Hf2AsTe2 in R-3m by r2SCAN+rVV10, quasi-harmonic to first order => direction-averaged linear expansion coefficient α_L(300 K) computed with the r2SCAN functional 10.2 10⁻⁶/K, average linear thermal expansion coefficient from 300 to 1000 K calculated with r2SCAN 10.5 10⁻⁶/K, r2SCAN Grüneisen parameter γ at 300 K 0.72, constant-volume thermal pressure coefficient at 300 K from the r2SCAN functional 1.12 MPa/K, axial thermal expansivity along a at T = 300 K from r²SCAN 10.2 10⁻⁶/K, r2SCAN lattice thermal expansion coefficient (1/b)(db/dT) at 300 K 10.2 10⁻⁶/K
NiPdSi2 in Pmc21, (110) surface, sites: 1 by RPA, on RPBE's structures => H2O adsorption energy (RPA) -0.40 eV, NH3 adsorption energy (RPA) -0.94 eV, RPA adsorption energy difference (H2O minus NH3) 0.54 eV
Tb3CoO6 in Cmc21 by DFT (r2SCAN) (remark: 4f moments left out) => magnetic moment per atom 0.40 μB/atom
TaBeB in P-6m2, (10-11) surface by the study of adsorption in BEEF-vdW (on RPBE's structures) => BEEF-vdW error estimate for E_ads(O) 0.31 eV
ZnC6O8N2·2H2O in C2/c by r2SCAN+rVV10 => compression modulus 24 GPa
CuGeAsSe in R3m, (0001) surface by r2SCAN+rVV10 => surface energy 0.51 J m⁻²
Y12Co6Si in Im-3 by DFT (r2SCAN) => E_f -0.14 eV per atom
Ga2ZrI6 in R-3 by r2SCAN+D4 => theoretical density 4.74 g/cc, formation energy with respect to competing phases 18 meV/atom